When the Ge_Al defect (site 2 of 3) in trigonal CoAl5 (space group #164) (1 of 20 replaced) is calculated with r2SCAN (remark: doubtful), the substitution energy is 0.62 eV.

When hexagonal Nb3Zr3GeSi2 (space group #189) is calculated with r2SCAN+rVV10 (remark: doubtful: it includes the strain energy of another functional's geometry), the E_f is -0.54 eV/atom.

When tetragonal HfPt2Au(110) (space group #123) (4.9 Å slab) is calculated with HSE06 (remark: doubtful), the work function is 4.55 eV.

We ran rev-vdW-DF2 on monoclinic TaMoReS6 (space group #8) and found that its m_e* is 0.95 m_e.

We ran r2SCAN on monoclinic Ti3Nb2Ru5(110) (space group #10) (11.2 Å slab) and found that its work function is 3.74 eV.

When the Na_K defect in orthorhombic CsKMgPb (space group #40) (1 of 8 replaced) is calculated with MACE-MPA-0+D3(BJ) (machine-learned potential), the substitution energy is 0.30 eV.

When the neutral Vac_B defect (7-fold site) in monoclinic VB3 (space group #12) (24-atom supercell) is calculated with PBEsol, the electronic density of states near the Fermi level (within about 0.4 eV) is 0.283 states/eV per atom.

When the La_Y defect in tetragonal CaYSn2 (space group #123) (doped with 25% lanthanum) is calculated with BLYP, the electronic density of states near the Fermi level (within about 0.4 eV) is 0.647 states/eV per atom.

When monoclinic Na2TlAs(010) (space group #11) (11.3 Å slab) is calculated with LDA, the electron affinity (EA) is 2.88 eV.

We ran r2SCAN+rVV10 on monoclinic NiAuSn4(001) (space group #14) (13.2 Å slab) (remark: doubtful) and found that its electronic density of states near the Fermi level (within about 0.2 eV) is 0.505 states/eV per atom.

We ran HSE06 on MgLaAu2Zn2 (space group C2/m) and found that its electronic density of states near the Fermi level (within about 0.4 eV) is 0.494 states/eV per atom.

When monoclinic Ni3Se4(001) (10.5 Å slab) is calculated with r2SCAN, the work function is 5.40 eV.

When the Pb_Ti defect in Ti2GaN MAX phase (doped with 6.25% lead) is calculated with r2SCAN, the electronic density of states near the Fermi level (within about 0.4 eV) is 0.432 states/eV per atom.

When monoclinic La3GaAl4O12 (space group #8) is calculated with PBEsol, the E_f is -3.04 eV/atom.

We ran HSE06 on BaCaS2 (space group P63/mmc) and found that its theoretical maximum gap around the Fermi energy is 2.998 eV and its theoretical ε(lowest unoccupied) − ε(highest occupied) is 2.998 eV.

We ran PBEsol on rhombohedral SrPbSTe (space group #160) and found that its theoretical E_gap is 1.60 eV.

We ran HSE06 on TaWN (space group P4/nmm) and found that its volume is 12.3 A^3/atom.

We ran HSE06 on Zr2Sc16As6P9S3 (space group P1) (close pair) (remark: doubtful: it includes the strain energy of another functional's geometry) and found that its defect–defect interaction energy (negative if attractive) is -0.259 eV.

When trigonal ordered In0.75Al0.25As(11-20) (space group #156) (6.3 Å slab) is calculated with HISS, the electron affinity (EA) is 4.09 eV.

We ran rVV10 on a vanadium-for-Hg substitution in alpha-HgS (1 of 12 replaced) and found that its net magnetic moment of the simulation cell (spin only) is 2.926 μB and its largest atomic spin magnetic moment is 2.271 μB.

We ran HSE12 on cubic Cs2AgRhF6(110) (space group #225) (9.3 Å slab) and found that its electron affinity (EA) is 3.34 eV.

When the neutral V_B defect in cubic Co3BSn (space group #221) (35-atom supercell, referenced to the pure elements) is calculated with r2SCAN (remark: doubtful: the cells may be in different spin or electronic states, so their differences needn't come from the stated change), the defect formation energy is -1.17 eV.

When the neutral H_i defect in rhombohedral Tl2InBiBr6 (space group #146) (30-atom supercell) is calculated with HSE06, the theoretical ε(lowest unoccupied) − ε(highest occupied) is 0.880 eV, the net magnetic moment of the simulation cell (spin only) is 1 μB and the largest atomic spin magnetic moment is 0.081 μB.

When the neutral Zn_Au defect (12-fold site) in triclinic LaAu9Zn3 (space group #2) (26-atom supercell) is calculated with r2SCAN, the electronic density of states near the Fermi level (within about 0.4 eV) is 0.329 states/eV per atom.

We ran r2SCAN on monoclinic OsBiSe (space group #14) and found that its lattice parameter a is 6.573 angstrom, its cell parameter along the b axis is 6.452 angstrom, its lattice constant c is 6.585 angstrom, its volumetric mass density is 12.37 g cm⁻³, its ⟨d_NN⟩ is 2.545 angstrom and its angle β between the conventional lattice vectors a and c is 113.2 degrees. Measurements on it find a density of 12.54 g/cm³ (arsenopyrite type, 298 K, X-ray density).

When a neutral Ca vacancy (next to 5 Al and 2 Si) in Ca4Al3Si (space group Pmm2) (32-atom cell) is calculated with r2SCAN, the electronic density of states near the Fermi level (within about 0.4 eV) is 0.558 states/eV per atom.

We ran rev-vdW-DF2 on the Se_Br defect in tetragonal PdBr2 (space group #136) (doped with 12.5% selenium) and found that its electronic density of states near the Fermi level (within about 0.4 eV) is 0.576 states/eV per atom.

We ran PET-OMat-S (machine-learned potential) on a neutral Au-on-Y antisite in YAuBi2 (space group P4/mmm) (32-atom cell, from the pure elements) and found that its defect formation energy is 2.20 eV.

We ran HSE06 on the (001) surface of Sr3GeO (space group Pnma) (10.6 Å film) and found that its theoretical E_gap is 0.34 eV.

When the neutral V_Ni defect in rhombohedral Ti2CoNi2Si10 (space group #166) (45-atom supercell) is calculated with r2SCAN, the average outward relaxation of the first-neighbor shell around the defect is -0.072 angstrom and the largest displacement of a host atom is 0.212 angstrom.

When tetragonal MgIn2Po4 (space group #121) is calculated with LDA (remark: doubtful: it includes the strain energy of another functional's geometry), the E_f is -0.28 eV/atom.

We ran HSE06 on the Cu_Ni defect (5-fold site) in orthorhombic Y2CoNi3As4 (space group #21) (1 of 9 replaced) and found that its substitution energy is 0.90 eV.